First-principles data

With r2SCAN on HSE06 geometries, we obtain for an Y–N defect pair (Y_Al–N_i) in wurtzite AlN (charge 0, spin 1/2, about Cs symmetry, nucleus: N with 1 N at 1.34 Å, 2 Al at 1.79 to 1.91 Å and 1 Y at 2.29 Å, part of the defect and with the most spin, mean of 2 alike) (remark: in a test radical the isotropic part was over 25% off the all-electron value) an isotropic hyperfine parameter A_iso of ¹⁴N of 21.9 MHz and a ¹⁴N anisotropic hyperfine constant b (A∥ = a + 2b) of 21.0 MHz.